Calculations on a pair made of a tin-on-silicon substitution and a carbon-on-oxygen substitution in α-quartz SiO2 (ground-state configuration in each charge state) with DFT-HSE06 (remark: the supercell may bias an open shell's anisotropy; not checked against measurements) yield a linear strain dependence of the formation energy under in-plane biaxial tension on (001), defect charge -1, Fermi level pinned at the valence band edge of -95 meV/%, a strain derivative of the defect formation energy for uniaxial stress along [100] (tensile strain positive), charge state -1, E_F at the VBM, minimum over defect orientations of -76 meV/% and a formation energy change per unit tensile strain under [100] uniaxial stress, highest value over orientations, q = -1, E_F at the valence band maximum of -18 meV/%.
Calculations on a pair made of a sodium-on-magnesium substitution and a lithium-on-magnesium substitution in MgO (ground-state configuration in each charge state) with DFT-HSE06 (remark: the supercell may bias an open shell's anisotropy; not checked against measurements) yield a lower bound over defect orientations of the formation energy change per unit tensile biaxial strain in the (001) plane, charge -1, Fermi level at VBM of -100 meV/%, a max. slope of formation energy vs. (001) biaxial tensile strain across orientational variants of the defect, q = -1, E_F = VBM of -79 meV/%, a strain derivative of the defect formation energy for uniaxial stress along [110] (tensile strain positive), charge state -1, E_F at the VBM, minimum over defect orientations of -66 meV/% and a formation energy change per unit tensile strain under [110] uniaxial stress, highest value over orientations, q = -1, E_F at the valence band maximum of -17 meV/%.
With DFT-HSE06, we obtain for Al on Si's site next to C on Si's site in β-Si3N4 (P63/m) (in its lowest form at each charge) (remark: the supercell may bias an open shell's anisotropy; not checked against measurements) a slope of the defect formation energy versus biaxial strain in the (001) plane (tensile positive) for charge state 0 of -146 meV/%, a strain derivative of the defect formation energy for uniaxial stress along [100] (tensile strain positive), charge state 0, minimum over defect orientations of -115 meV/% and a dE_f/dε for uniaxial stress ∥ [100] (ε > 0 in tension, q = 0, max. over orientations) of 64 meV/%.
Calculations on a technetium-on-germanium substitution in rutile GeO2 (P42/mnm) (ground-state configuration in each charge state) with DFT-r2SCAN (remark: the supercell may bias an open shell's anisotropy; not checked against measurements) yield a linear strain dependence of the formation energy under in-plane biaxial tension on (001), defect charge +2, Fermi level pinned at the valence band edge of -74 meV/% and a strain derivative of the defect formation energy under uniaxial tension along [100], charge state +2, Fermi level at the VBM of -19 meV/%.
Calculations on Hf on Al's site next to a vacancy of O in rhombohedral LaAlO3 (R-3c) (in its lowest form at each charge) with DD-r²SCAN (remark: rough, as the host's stress is far from linear; the supercell may bias an open shell's anisotropy; not checked against measurements) yield a linear strain dependence of the formation energy under in-plane biaxial tension on (001), defect charge -1, Fermi level pinned at the valence band edge of -270 meV/%, a strain derivative of the defect formation energy for uniaxial stress along [100] (tensile strain positive), charge state -1, E_F at the VBM, minimum over defect orientations of -70 meV/% and a formation energy change per unit tensile strain under [100] uniaxial stress, highest value over orientations, q = -1, E_F at the valence band maximum of -56 meV/%.
With DFT-r2SCAN, we obtain for a pair made of a zirconium-on-yttrium substitution and a calcium-on-yttrium substitution in bixbyite Y2O3 (ground-state configuration in each charge state) (remark: the supercell may bias an open shell's anisotropy; not checked against measurements) a lower bound over defect orientations of the formation energy change per unit tensile biaxial strain in the (001) plane, charge -1, Fermi level at VBM of 11 meV/%, a max. slope of formation energy vs. (001) biaxial tensile strain across orientational variants of the defect, q = -1, E_F = VBM of 38 meV/%, a strain derivative of the defect formation energy for uniaxial stress along [110] (tensile strain positive), charge state -1, E_F at the VBM, minimum over defect orientations of -13 meV/% and a formation energy change per unit tensile strain under [110] uniaxial stress, highest value over orientations, q = -1, E_F at the valence band maximum of 29 meV/%.
Calculations on a pair made of a zinc-on-tin substitution and a nitrogen-on-oxygen substitution in cassiterite (SnO2) (ground-state configuration in each charge state) with DFT-HSE06 (remark: the supercell may bias an open shell's anisotropy; not checked against measurements) yield a linear strain dependence of the formation energy under in-plane biaxial tension on (001), defect charge +2, Fermi level pinned at the valence band edge of -109 meV/%, a strain derivative of the defect formation energy for uniaxial stress along [100] (tensile strain positive), charge state +2, E_F at the VBM, minimum over defect orientations of -37 meV/% and a formation energy change per unit tensile strain under [100] uniaxial stress, highest value over orientations, q = +2, E_F at the valence band maximum of -8 meV/%.
With DFT-HSE06, we obtain for a pair made of a silicon-on-aluminum substitution and a calcium-on-aluminum substitution in α-Al2O3 (ground-state configuration in each charge state) (remark: the supercell may bias an open shell's anisotropy; not checked against measurements) a linear strain dependence of the formation energy under in-plane biaxial tension on (001), defect charge +1, Fermi level pinned at the valence band edge of -175 meV/%, a strain derivative of the defect formation energy for uniaxial stress along [100] (tensile strain positive), charge state +1, E_F at the VBM, minimum over defect orientations of -92 meV/% and a formation energy change per unit tensile strain under [100] uniaxial stress, highest value over orientations, q = +1, E_F at the valence band maximum of -40 meV/%.